{"formula": "Li5Tl2", "sg": "R-3m", "case": "neutral point defect V_{Li} (site 1 of 3), supercell size: 28 atoms, chemical potential limit: Li-rich", "xc": "r2SCAN meta-GGA", "defect formation enthalpy ΔH_f [eV]": 0.79}
{"formula": "Sr3Ga3Si2SbO14", "sg": "P321", "case": "point defect Cd_{Ga}, Cd doping level: 11.1%", "xc": "N12", "net μ_spin per cell [Bohr magnetons]": 1, "maximum site-projected spin moment [Bohr magnetons]": 0.201}
{"formula": "Sr2Rh5Ge4", "sg": "Fmmm", "case": "neutral point defect Ge_{Rh} (site 3 of 3), 33-atom supercell", "xc": "HSE06 hybrid DFT", "DOS near E_F (about ±0.4 eV) [states/eV per atom]": 0.297}
{"formula": "BaAl", "sg": "R-3m", "case": "point defect Si_{Al}, 1 out of 14", "xc": "DFT-LDA", "remark": "doubtful: it includes the strain energy of another functional's geometry", "substitution energy E_sub [eV]": -0.77}